{"compound": "a free-standing (010) film of 2 cation layers cut from polar orthorhombic (Pca21) HfO2", "system": "polar axis c, with 2 H2O taken up on each face per 26 Å² cell", "method": "LDA on r2SCAN+rVV10 geometries", "remark": "the same calculation in r2SCAN+rVV10 missed its lab check", "γ_surf (mean of both faces, relative to the crystal and free H2O at 0 K) [J/m^2]": -0.4, "total-energy change on adsorption per H2O added to the pristine slab (negative if stabilizing) [eV]": -2.014}
{"compound": "unsupported 3-cation-layer ZrO2 (101) slab cleaved from the tetragonal P42/nmc phase", "system": "indexed on a 3.6 × 3.6 × 5.2 Å cell, with 4 × (O replaced by 2 F) on each face per 45 Å² cell", "method": "r2SCAN on r2SCAN+rVV10 geometries", "remark": "not checked against measurements; it may have no barrier to the lower form; only metastable", "γ_surf (mean of both faces, relative to the crystal and free HF and H2O at 0 K) [J/m^2]": -0.9, "E − E_ref (ref.: bulk monoclinic P21/c with isolated HF and H2O at 0 K) [meV per cation]": -324.8, "total-energy change per oxygen atom of the bare film replaced by 2 F, with uptake of HF and release of H2O (exothermic if negative) [eV]": -1.478, "magnitude of the vacuum potential step across the slab [eV]": 0.00}
{"compound": "vacuum-separated Hf0.5Zr0.5O2 (201) slab containing 7 cation planes and constructed from the antipolar orthorhombic structure (space group Pbca)", "system": "indexed on a 10.0 × 5.2 × 5.1 Å cell, Hf and Zr in alternate planes, bare", "method": "r2SCAN on r2SCAN+rVV10 geometries", "remark": "not checked against measurements", "γ_surf (mean of both faces) [J/m^2]": 1.6, "relative energy ΔE referenced to monoclinic P21/c bulk [meV per cation]": 577.7, "E(parent bulk) − E(monoclinic P21/c bulk) [meV per cation]": 40.9, "magnitude of the vacuum potential step across the slab [eV]": 0.04}